DFT results

formula, case, functional, remark, result
W(110) without adsorbates, "one impact of a neutral 25 eV Ar atom, launched straight down at a 0 K slab, toward a spot 0.1 Å from the middle of the widest space between top atoms, on a line 1.57 Å from one top W and 1.73 Å from a second, depths counted down from the highest host atom, negative values lying above it", r2SCAN molecular dynamics, "one trajectory, not a mean", "E_kin,slab(t = 423.4 fs) 6.76 eV"
bare Pt(111), "one impact of a neutral 6.8 eV Xe atom, incident at 45° from the normal, on a line that passes 1.61 Å from Pt at the top and 1.20 Å from Pt at the top, slab at 0 K, depths below the host's highest atom, negative above it", r2SCAN molecular dynamics, "one trajectory, not a mean", "E_kin,slab(t = 1.3 fs) 0.00 eV; E_kin,slab(t = 24 fs) 0.00 eV; E_kin,slab(t = 44.4 fs) 0.00 eV; E_kin,slab(t = 64.8 fs) 0.00 eV; E_kin,slab(t = 85.6 fs) 0.02 eV; E_kin,slab(t = 103.6 fs) 0.20 eV"
initially clean Si(100)-p(2×2) buckled-dimer surface with Cl at a coverage of 10.2 × 10¹⁴ cm⁻², "one impact of a neutral 25 eV Ar atom, incidence ⊥ surface, Cl 1.95 Å off the incident axis at depth 1.1 Å, Si 1.75 Å off it at depth 4.3 Å, slab T = 0 K, depth from the top host atom (+ below, − above)", r2SCAN molecular dynamics, "one trajectory, not a mean", "E_kin,slab(t = 39.2 fs) 3.39 eV; E_kin,slab(t = 46.1 fs) 3.90 eV; E_kin,slab(t = 68.2 fs) 6.43 eV; E_kin,slab(t = 76.8 fs) 9.10 eV; E_kin,slab(t = 233.4 fs) 8.51 eV; E_kin,slab(t = 380.4 fs) 8.19 eV"